Calculated properties

Zn(NH3)2Cl in C2/c, No. 15 | r2SCAN+rVV10 | lightness (L*) 27 | a* 2 | b* (CIELAB color) -1 | CIE 1976 a,b chroma 2
ZrPd7Au4 in P-1 | DFT-r2SCAN | Zr 4d PDOS per atom integrated over occupied states 2.7 | EF-referenced center of mass of the occupied Zr 4d partial DOS -3.45 eV | Pd 4d PDOS per atom integrated over occupied states 9.4 | EF-referenced center of mass of the occupied Pd 4d partial DOS -2.63 eV | Au 5d PDOS per atom integrated over occupied states 9.7 | EF-referenced center of mass of the occupied Au 5d partial DOS -4.38 eV
ZrRh2Pt8 in C2/m | DFT-r2SCAN | volume 15.4 Å³ per atom
CaTeO3 in P21/c, No. 14 | DFT-r2SCAN | stiffness coefficient c46 -2.5 GPa